Q: What does PBE+D3 give for Sb2SSeTe [No. 160]?
A: The energy of formation is -0.26 eV/atom.